Computed values

the aqueous equilibrium [Pb(H2O)6]²⁺ + C3H2O4²⁻ ⇌ [Pb(C3H2O4)(H2O)3] + 3 H2O, ligand, in any protonation state: malonate / DLPNO-CCSD(T)/CBS//B3LYP-D4 plus ωB97M-V/SMD solvation with no outer waters (remark: the same calculation in ωB97M-V/SMD missed its lab check; the method's mean absolute error on like measurements is 9.5 log units) / log₁₀ K_bind (25 °C) 13.3
GaN, pair made of a vacant N site and a Mg substitutional on Ga, charge 0, atom: Mg with 3 N at 2.00 Å, part of the defect / PBEsol ΔSCF on r2SCAN geometries (remark: such values missed their lab check, which had only other elements; the frozen core may make Mg's shifts 10 to 20% too large) / Mg 2p core-level binding energy shift relative to substitutional Mg on the Ga site in charge state -1 1.05 eV
removal of CO from gaseous Ni(CO)2 to leave Ni(CO) / B2GP-PLYP-D3(BJ)//ωB97X-D3(BJ) (remark: not checked against measurements) / 0 K bond dissociation energy 2.08 eV
gas-phase reaction Hf(NEtMe)4 + H2O → Hf(NEtMe)3(OH) + HNEtMe / ωB97M(2)//PBE0-D3(BJ) (remark: not checked against measurements) / reaction enthalpy ΔHr at T = 298 K -62.5 kJ/mol
the aqueous equilibrium [SnF5(H2O)]⁻ + F⁻ ⇌ [SnF6]²⁻ + H2O / PBE0-D3(BJ)/SMD//B3LYP-D4 with 12 explicit outer waters (remark: the same calculation in ωB97M-V/SMD missed its lab check; the method's mean absolute error on like measurements is 2.2 log units) / log₁₀ K_bind (25 °C) -0.6
gaseous AuI2, name: gold diiodide / B2GP-PLYP-D3(BJ)//ωB97X-D3(BJ) (remark: not checked against measurements) / vertical ionisation energy (VIE) 8.89 eV
neutral Ne atom interacting with a neutral Sr atom in vacuum, lowest potential curve found, separated-atom asymptote set to zero / scalar-relativistic MP2 (remark: not checked against measurements) / interaction energy ΔE_int at 1.8 Å 3.294 eV / interaction energy ΔE_int at 2 Å 1.570 eV / interaction energy ΔE_int at 2.2 Å 0.821 eV / interaction energy ΔE_int at 2.4 Å 0.488 eV / interaction energy ΔE_int at 2.6 Å 0.325 eV / interaction energy ΔE_int at 2.8 Å 0.229 eV
SiCl4* dissociation to SiCl3* + Cl* over Si-terminated TiSi(210) (lattice constants b < c < a) / optB88-vdW//rev-vdW-DF2 (remark: not checked against measurements) / ΔE of reaction with adsorbates at infinite separation -1.73 eV